Computed values

formula; space group; method; result; measured
ytterbium ruthenium arsenide YbRu2As2; I4/mmm, No. 139; r2SCAN; "crystallographic density Dx 9.89 g/cc; cohesive energy 4.83 eV atom⁻¹; density of states at the Fermi energy 0.449 per eV per atom"; -
Pd5InAs; P4/mmm; r2SCAN; "crystallographic density Dx 10.60 g/cc; signed distance to the hull of all other phases (positive above) -43 meV atom⁻¹; cohesive energy 4.21 eV atom⁻¹; density of states at the Fermi energy 0.15 per eV per atom"; -
HfTiPt6; P4/mmm; r2SCAN; "crystallographic density Dx 18.61 g/cc; signed distance to the hull of all other phases (positive above) 9 meV atom⁻¹; cohesive energy 6.67 eV atom⁻¹; density of states at the Fermi energy 0.14 per eV per atom"; -
barium lead sulfide BaPb3S4; R-3m, No. 166; r2SCAN; "crystallographic density Dx 6.53 g/cc; signed distance to the hull of all other phases (positive above) 20 meV atom⁻¹; cohesive energy 3.88 eV atom⁻¹"; -
B2 ScIr; Pm-3m; r2SCAN; "crystallographic density Dx 11.89 g/cc; signed distance to the hull of all other phases (positive above) -122 meV atom⁻¹; cohesive energy 6.70 eV atom⁻¹; density of states at the Fermi energy 0.19 per eV per atom"; -
copper indium gallium oxide Cu2InGaO4; R-3m, No. 166; r2SCAN; "crystallographic density Dx 6.36 g/cc; signed distance to the hull of all other phases (positive above) 65 meV atom⁻¹; cohesive energy 4.41 eV atom⁻¹"; -
TlThSe; P4/nmm; r2SCAN; "crystallographic density Dx 10.51 g/cc; signed distance to the hull of all other phases (positive above) 58 meV atom⁻¹; cohesive energy 4.65 eV atom⁻¹; density of states at the Fermi energy 0.46 per eV per atom"; -
barium lead chloride Ba2PbCl6; Fmm2, No. 42; r2SCAN; "crystallographic density Dx 4.07 g/cc; cohesive energy 4.05 eV atom⁻¹"; -
yttrium nickel beryllium carbide YNi2Be2C; I4/mmm, No. 139; r2SCAN; "crystallographic density Dx 5.36 g/cc; signed distance to the hull of all other phases (positive above) 220 meV atom⁻¹; cohesive energy 5.01 eV atom⁻¹; density of states at the Fermi energy 0.32 per eV per atom"; -
RbYTe2; P63/mmc; r²SCAN+rVV10; "crystallographic density Dx 4.85 g/cc; signed distance to the hull of all other phases (positive above) -137 meV atom⁻¹; cohesive energy 4.20 eV atom⁻¹"; -
AlSiCN; P3m1, No. 156; r2SCAN; "crystallographic density Dx 3.24 g/cc; cohesive energy 6.10 eV atom⁻¹"; -
intermetallic CaMg2Pt; Cmcm, No. 63; r2SCAN; "crystallographic density Dx 5.20 g/cc; signed distance to the hull of all other phases (positive above) -9 meV atom⁻¹; cohesive energy 3.47 eV atom⁻¹; density of states at the Fermi energy 0.55 per eV per atom"; -
lutetium gold silicide LuAu2Si2; I4/mmm, No. 139; r2SCAN; "crystallographic density Dx 11.54 g/cc; signed distance to the hull of all other phases (positive above) 71 meV atom⁻¹; cohesive energy 4.56 eV atom⁻¹; density of states at the Fermi energy 0.21 per eV per atom"; -
Zn2P2Se6; C2/m, No. 12; r²SCAN+rVV10; "crystallographic density Dx 4.81 g/cc; signed distance to the hull of all other phases (positive above) -11 meV atom⁻¹; cohesive energy 3.04 eV atom⁻¹"; -
strontium iodide SrI2; Pnma, No. 62; r²SCAN+rVV10; "crystallographic density Dx 4.11 g/cc; signed distance to the hull of all other phases (positive above) 23 meV atom⁻¹; cohesive energy 3.54 eV atom⁻¹"; SrI2 (Pbca): density = 4.55 g/cm³, cohesive energy = 3.23 eV per atom (heats of formation)
yttrium niobium sulfide YNb3S6; R32, No. 155; r2SCAN; "crystallographic density Dx 4.62 g/cc; signed distance to the hull of all other phases (positive above) 18 meV atom⁻¹; cohesive energy 5.74 eV atom⁻¹"; -
lithium copper titanium oxide LiCuTi2O3; P4/mmm, No. 123; r2SCAN; "crystallographic density Dx 5.22 g/cc; signed distance to the hull of all other phases (positive above) 261 meV atom⁻¹; cohesive energy 5.52 eV atom⁻¹; density of states at the Fermi energy 0.32 per eV per atom"; -
Th7Ru3; P63mc; r2SCAN; "crystallographic density Dx 11.81 g/cc; signed distance to the hull of all other phases (positive above) -52 meV atom⁻¹; cohesive energy 6.47 eV atom⁻¹; density of states at the Fermi energy 0.91 per eV per atom"; -
intermetallic Na5AuBi2; P-6m2, No. 187; r²SCAN+rVV10; "crystallographic density Dx 5.50 g/cc; signed distance to the hull of all other phases (positive above) 47 meV atom⁻¹; cohesive energy 2.23 eV atom⁻¹; density of states at the Fermi energy 0.03 per eV per atom"; -
magnesium beryllium telluride MgBeTe2; I-42d, No. 122; r²SCAN+rVV10; "crystallographic density Dx 4.37 g/cc; signed distance to the hull of all other phases (positive above) 38 meV atom⁻¹; cohesive energy 3.38 eV atom⁻¹"; -
thortveitite (Sc2Si2O7); -; r²SCAN+rVV10; "crystallographic density Dx 3.41 g/cc; signed distance to the hull of all other phases (positive above) -34 meV atom⁻¹; cohesive energy 6.95 eV atom⁻¹"; density = 3.39 g/cm³
LiGaCl4; I-4; r²SCAN+rVV10; "crystallographic density Dx 2.43 g/cc; signed distance to the hull of all other phases (positive above) 6 meV atom⁻¹; cohesive energy 3.31 eV atom⁻¹"; -
In3PO4; P1, No. 1; r2SCAN; "crystallographic density Dx 5.24 g/cc; signed distance to the hull of all other phases (positive above) 108 meV atom⁻¹; cohesive energy 4.33 eV atom⁻¹"; -
KAg6BiO8; Pm-3; r2SCAN; "crystallographic density Dx 7.63 g/cc; signed distance to the hull of all other phases (positive above) 6 meV atom⁻¹; cohesive energy 3.19 eV atom⁻¹; density of states at the Fermi energy 0.40 per eV per atom"; -
ThCr2Si2-type Ru2BaAs2; -; r2SCAN; "crystallographic density Dx 7.57 g/cc; signed distance to the hull of all other phases (positive above) -157 meV atom⁻¹; cohesive energy 4.89 eV atom⁻¹; density of states at the Fermi energy 0.34 per eV per atom"; -
NaPdAg6; Fm-3m; r2SCAN; "crystallographic density Dx 9.30 g/cc; density of states at the Fermi energy 0.265 per eV per atom"; -
calcium lead sulfide CaPb3S4; R-3m, No. 166; r2SCAN; "crystallographic density Dx 6.34 g/cc; cohesive energy 3.89 eV atom⁻¹"; -
Be2CuBS4; Pmn21, No. 31; r2SCAN; "crystallographic density Dx 3.21 g/cc; signed distance to the hull of all other phases (positive above) 5 meV atom⁻¹; cohesive energy 4.52 eV atom⁻¹"; -
Sc2Y2Ge2C; I4/mmm, No. 139; PBEsol; "crystallographic density Dx 5.00 g/cc; density of states at the Fermi energy 0.10 per eV per atom"; -
A15 SnTa3; -; r2SCAN; crystallographic density Dx 14.81 g/cc; -
La2O6; Pm-3, No. 200; r2SCAN; "crystallographic density Dx 6.10 g/cc; cohesive energy 5.32 eV atom⁻¹"; -
NaSbSe2; R-3m, No. 166; r²SCAN+rVV10; "crystallographic density Dx 4.95 g/cc; signed distance to the hull of all other phases (positive above) 24 meV atom⁻¹; cohesive energy 3.06 eV atom⁻¹"; NaSbSe2 (β, NaCl type, high-temperature modification, Fm-3m): density = 4.73 g/cm³ (X-ray density)